First-principles data

*Mo(NH$_{3}$)F$_{2}$ → *MoF$_{2}$ + *NH$_{3}$ on β-Mo$_{2}$N(001) (Mo/N-terminated) by harmonic transition-state theory on optB88-vdW//rev-vdW-DF2 (remark: the same calculation in rev-vdW-DF2 missed its lab check on barriers) -> lg(k$_{fwd}$/s⁻¹) at 200 °C 5.3, lg(k$_{fwd}$/s⁻¹) at 300 °C 6.6, lg(k$_{fwd}$/s⁻¹) at 400 °C 7.5
bare Ir(111) surface, surface Ir atom (bonded to 9 Ir, and to O of the adsorbate; 0.1 Å above the adsorbate-free surface's top heavy atom; one of 2 alike) beside the adsorbed product of the step MoO2Cl2 → MoO2Cl* + Cl*, 0.98 nm⁻² coverage by r²SCAN ΔSCF on r²SCAN+rVV10 geometries (remark: its lab check passed, but had no case like this; the product may have lower forms) -> Ir 4f7/2 BE (vs. E$_{F}$, one-point calibration to experiment) 60.67 eV, iridium 4f7/2 core-electron binding energy shift (ΔCEBE) from the same level in the substrate -0.14 eV, Ir 4f7/2 core-level shift excluding final-state screening, relative to the same line of the substrate -0.15 eV, final-state contribution to the Ir 4f7/2 core-level shift relative to the substrate peak 0.01 eV
gas-phase ion-pair formation e⁻ + InBr3(thf) → InBr3⁻ + THF⁺ + e⁻, thf: tetrahydrofuran by r²SCAN-D4//ωB97X-D3(BJ) (remark: not checked against measurements) -> 0 K thermochemical threshold energy 7.47 eV
spinel CuRh2S4 (Fd-3m), r2SCAN structure by r²SCAN+SOC + Boltzmann transport with a constant mean free path (remark: the same calculation in r2SCAN missed its lab check; the mean Hall coefficient's sign depends on the scattering that is assumed) -> apparent carrier concentration from the magnitude of the mean Hall coefficient at 295 K 36.3 ×10²² cm⁻³, Hall mobility at 295 K normalized to a 1 nm mean free path 0.0587 cm²/Vs
amorphous 2:1:3 indium-gallium-zinc oxide, Zn atom (bonded to 5 O; 2.49 Å from the defect) at interstitial H (charge +1; as a hydroxyl; nearest metals In at 2.3 Å, Zn at 2.5 Å, In at 2.6 Å, Zn at 3.0 Å and In at 3.1 Å) by LAK on r²SCAN geometries (remark: such values missed their lab check; a learned potential made the glass) -> C_Q(⁶⁷Zn) -17.7 MHz
polar o-HfO$_{2}$ with 6.25% of the cations replaced by Y and 1.56% of the O sites left vacant as compensation, coherently strained (111) film, 0% biaxial, disorder represented by one Hf$_{30}$Y$_{2}$O$_{63}$ quasirandom cell, single ferroelectric domain, 1-axis long, 3-axis parallel to the fluorite-referenced polarization by GGA-PBEsol (remark: not checked against measurements) -> d$_{33}$,eff of a clamped film along the film normal -1.65 pm/V
hydroxylated monoclinic ZrO2(-111), with 4.5 bridging OH per nm², tricarbonyl(trimethylenemethane)ruthenium adsorbed on a full inhibitor layer of butanal (bound by butanal + H* → C4H9O*; 3.0 per nm²), less one molecule per cell,, 1.33 nm² cell by r²SCAN+rVV10 (remark: not checked against measurements) -> molecular adsorption energy (negative if bound) -0.98 eV
gaseous Fe(CO)4(PEt3) by PBE0-D3(BJ) -> Fe-C bond length (central atom to ligand) 1.764 Å, Fe-P bond length (central atom to ligand) 2.224 Å, partial charge on the central Fe from IAO population analysis 0.44 e, Q$_{Bader}$ of the central Fe 0.61 e